{"formula": "fluorinated α-phase Al₂O₃(0001) with 15.3 F per square nanometre", "case": "reaction AlBr* + F* + HBr(g) → AlBr2* + HF(g) at a top Al atom (originally bonded to 3 O and 3 F), 1.37 nm² surface cell", "xc": "RPBE//r²SCAN+rVV10", "remark": "not checked against measurements; a state may be metastable", "reaction energy of ligand uptake [eV]": 2.00}
{"formula": "amorphous-phase AlF₃", "case": "reaction Al* + F* + HCl(g) → AlCl* + HF(g) at a top Al atom (originally bonded to 5 F), 1.39 nm² surface cell", "xc": "HSE06-D3(BJ)//r²SCAN+rVV10", "remark": "not checked against measurements; one site of one small amorphous model", "reaction energy of ligand uptake [eV]": 0.23}